First-principles data

Q: What does one-shot HSE06 on r2SCAN+rVV10 orbitals and geometries give for a freestanding (010)-oriented HfO$_2$ thin film 6 cation layers thick, cut from the ferroelectric orthorhombic Pca2_1 phase (polarization along c, H$_2$O adsorbed on both sides, 1 per side per 26 Å² surface cell) (remark: this method missed its lab check; sensitive to the arrangement of H; the k-mesh can miss a band edge)?
A: The ionisation energy from the bulk band edge (mean of both faces) is 7.72 eV.

Q: What does rev-vdW-DF2 give for atomic Cl coadsorbed with a pre-existing C$_6$H$_6$ adlayer (3.0 nm⁻²) on Si-terminated Mo$_3$Si(110) (simulation cell of 2.03 nm² in the surface plane) (remark: this method missed its lab check on clean surfaces)?
A: The adsorption energy ΔE$_{ads}$ (exothermic negative) is -3.51 eV.